{"compound": "Ca4Ag3AuAs4", "space_group": "Imm2, orthorhombic", "method": "DFT (r2SCAN)", "average volume per atom [A^3/atom]": 22.3}
{"compound": "tetragonal CoFe", "method": "hybrid DFT (HSE06)", "magnetization M [μB/atom]": 0.91, "experiment": "CoFe (CuZn type, Pm-3m): saturation moment per atom 2.35 μB (0 K, ordered state)"}
{"compound": "Ba5OSe4", "space_group": "Immm, orthorhombic", "method": "SCAN+rVV10", "calculated direct gap Eg,dir [eV]": 2.384}
{"compound": "CuAu2Zn", "space_group": "P4/mmm, tetragonal", "method": "rMS-RPBEl", "DOS near EF (about ±0.2 eV) [states/eV per atom]": 0.304}
{"compound": "ZrIr2SSe5", "space_group": "Cm", "system": "at 3 GPa", "method": "rVV10", "remark": "without LO-TO splitting", "highest phonon wavenumber at q = 0 (without LO–TO splitting) [cm-1]": 318}
{"compound": "scheelite-type LuVO4", "space_group": "I4_1/a, tetragonal", "method": "HSE03", "calculated band gap Eg [eV]": 3.84, "experiment": "LuVO4 (I41/amd): band gap 3.8 eV (single crystal)"}
{"compound": "Hg3ZnSe4", "space_group": "I-42m", "method": "Stillinger-Weber (force field)", "compression modulus [GPa]": 55}
{"compound": "ZrNi4Ag", "space_group": "F-43m, cubic", "system": "ε_biax = +1.2% in the (001) plane", "method": "EAM (force field)", "average volume per atom [A^3/atom]": 13.4}
{"compound": "AgCu2AlS4", "space_group": "I-42m, tetragonal", "method": "DFT (r2SCAN)", "remark": "doubtful: two programs disagree under PBEsol", "lattice constant c [Å]": 10.39, "⟨d⟩ from the Al site to its 4 NNs [Å]": 2.259}
{"compound": "CaCuO2", "space_group": "P4/mmm", "system": "-1.6% biaxial strain in the (110) plane", "method": "DFT (PBEsol)", "average volume per atom [A^3/atom]": 11.2}
{"compound": "SrCa3O4", "space_group": "Pm-3m, cubic", "system": "ε_biax = +3% in the (001) plane", "method": "DFT (r2SCAN)", "low-frequency dielectric constant": 28.8}
{"compound": "Ru4Al9In3", "space_group": "P2/m", "method": "PET-OMAD-S (machine-learned potential)", "Debye temperature from elastic wave velocities [K]": 420.2}
{"compound": "ZrNbVN3", "space_group": "P-3m1", "method": "DFT (PBEsol)", "compression modulus [GPa]": 306}
{"compound": "InAuSn", "space_group": "F-43m, cubic", "method": "HSEsol", "remark": "without LO-TO splitting", "highest phonon wavenumber at q = 0 (without LO–TO splitting) [cm-1]": 120}
{"compound": "Ti2Ta3", "space_group": "C2/m, monoclinic", "method": "DFT (r2SCAN)", "remark": "without LO-TO splitting", "highest phonon wavenumber at q = 0 (without LO–TO splitting) [cm-1]": 218}
{"compound": "TiAs2O6F2", "space_group": "P-3", "method": "HSE06+D3", "average volume per atom [A^3/atom]": 14.3}
{"compound": "GaBrCl2", "space_group": "P1", "method": "r2SCAN+D3(BJ)", "lowest optical-branch frequency at the BZ center (negative for an imaginary mode) [cm-1]": 78.07}
{"compound": "ZrTi2Ni3Si3", "space_group": "P3m1, trigonal", "system": "ε_biax = -1.5% in the (0001) plane", "method": "MACE-MPA-0 (machine-learned potential)", "average volume per atom [A^3/atom]": 14.8}
{"compound": "Mg3Zn3S2Te3Se", "space_group": "Cm", "method": "DFT (PBEsol)", "lowest optical-branch frequency at the BZ center (negative for an imaginary mode) [cm-1]": 33.86, "ε∞ (isotropic average)": 6.411, "n∞ (orientational average)": 2.532}
{"compound": "LaBi2O4Br", "space_group": "P4/mmm, tetragonal", "system": "uniaxial strain ∥ [100]: -0.8%", "method": "r2SCAN+D3(BJ)-ATM", "remark": "without LO-TO splitting", "highest phonon wavenumber at q = 0 (without LO–TO splitting) [cm-1]": 518}
{"compound": "chalcopyrite CdGeAs2", "space_group": "I-42d, tetragonal", "method": "hybrid DFT (HSE06)", "calculated band gap Eg [eV]": 0.45, "experiment": "band gap 0.53 eV (chalcopyrite, 298 K)"}
{"compound": "Ca2ZrMnO6", "space_group": "Fm-3m, cubic", "system": "with the lattice vectors of Sr2ZrMnO6", "method": "SCAN", "max. atomic spin moment ms [μB]": 2.675}
{"compound": "Li2CdIn", "space_group": "F-43m, cubic", "method": "DFT (PBEsol)", "λep": 0.340, "electronic MFP λe (T = 300 K) [nm]": 16.38}
{"compound": "Ag2TeBr6", "space_group": "R-3", "method": "r2SCAN+rVV10", "average volume per atom [A^3/atom]": 29.0}